We ran HSE06 hybrid DFT on threefold oxygen vacancy next to the dopant in Mg-doped HfO2 at Δμ(O) = −4.5 eV (remark: Fermi level 2 eV below the conduction edge) and found that its energy cost of forming the defect is 2.04 eV.

We ran r²SCAN hyperfine tensors on the NV⁻ defect in cubic SiC containing 1.1% carbon-13 and 3.7% silicon-29 and found that its number of nuclear memories per center is 0.665.

We ran HSE06 hybrid DFT on the barium tantalum oxide Ba4Ta2O9 (P-6, hexagonal) and found that its calculated E_g is 4.85 eV.

We ran r²SCAN+rVV10 on the molybdenum hydride MoH2 (Fm-3m, cubic) and found that its formation energy is 0.06 eV per atom.

When Rh3Ge7 (Im-3m) (compare: mixture) is calculated with PBEsol against the same mixture, the E(compound) − E(competing-phase mixture) in PBEsol is -28 meV/atom.

When a neutral Ni-site vacancy in Sc-Ni-In compound ScNi2In (Fm-3m, cubic) (Ni-rich) is calculated with r2SCAN meta-GGA, the energy of formation is 0.36 eV.

When BaSrPdAg (Pmmn) is calculated with r2SCAN meta-GGA, the ρ is 5.74 g/cc, the formation energy with respect to competing phases is 12 meV/atom, the atomisation energy per atom is 3.13 eV per atom and the density of states at the Fermi energy is 0.60 per eV per atom.

We ran r²SCAN+rVV10 on the (010) surface of Li2CdCl4 (Pbam) and found that its surface formation energy is 0.29 J m-2.